{"compound": "Ti segregated at the Σ5 (310)[001] symmetric tilt grain boundary in bcc Mo", "system": "A = 0.78 nm² per solute", "method": "PBEsol", "remark": "the same calculation in r2SCAN missed its lab check", "segregation energy from a substitutional site in bulk Mo (negative if bound) (most stable site) [eV]": 0.12}
{"compound": "zirconium at the coincidence-lattice interface between the (001) faces of Mo and TiN", "system": "Γ = 1/0.79 atoms/nm², 8:9 interface supercell, twisted by 45°, TiN lattice strained -0.7% and -0.7%", "method": "RPBE", "remark": "not checked against measurements; an idealized interface, with no sites tried inside the TiN", "segregation energy from a substitutional site in bulk Mo (negative if bound) (most stable site) [eV]": -1.41}
{"compound": "F at the Mo/SiO2 coincidence phase boundary, (110) plane of Mo against the O-terminated (0001) plane of α-quartz SiO2", "system": "substituting for Mo 0.6 Å from the interface plane, towards the SiO2, one solute atom per 1.19 nm², matched at 17:6 surface cells, rotated by 4.7°, SiO2 strained by -0.9% and -4.3%", "method": "r2SCAN", "remark": "not checked against measurements; an idealized interface, with no sites tried inside the SiO2; the partner has distorted; the solute relaxes over 1 Å off that site", "segregation energy from a substitutional site in bulk Mo (negative if bound) [eV]": -4.30}
{"compound": "Co at the coincidence interface of Mo(110) with β-Si3N4(0001)", "system": "substituting on the most open Mo site, one solute atom per 1.05 nm², matched at 15:2 surface cells, rotated by 19.5°, Si3N4 strained by 3.6% and 1.5%", "method": "r2SCAN", "remark": "not checked against measurements; an idealized interface, with no sites tried inside the Si3N4", "segregation energy from a substitutional site in bulk Mo (negative if bound) [eV]": -0.41}
{"compound": "Re at the Mo(110)/TaN(0001) coincidence interface with Ta-terminated WC-type TaN", "system": "Γ = 1/1.05 atoms/nm², 15:14 interface supercell, twisted by 0.4°, TaN lattice strained 1.4% and -0.7%", "method": "RPBE", "remark": "not checked against measurements; an idealized interface, with no sites tried inside the TaN", "segregation energy from a substitutional site in bulk Mo (negative if bound) (most stable site) [eV]": -0.26}
{"compound": "Zn at the Mo(110)/α-Al2O3(0001) coincidence interface with Al-terminated α-Al2O3", "system": "Γ = 1/0.77 atoms/nm², 11:4 interface supercell, twisted by 7.1°, Al2O3 lattice strained 2.4% and -3.9%", "method": "r2SCAN", "remark": "not checked against measurements; an idealized interface, with no sites tried inside the Al2O3; the cell's two interfaces act on each other across the thin layer", "segregation energy from a substitutional site in bulk Mo (negative if bound) (most stable site) [eV]": -1.21}